Within r2SCAN+SOC, RbLi2Au3 (P-3m1) (remark: doubtful: the cell and its end members may not have kept one structure) is found to have a mixing energy relative to RbAu and LiAu in the Pm-3m structure of 78.45 meV per atom.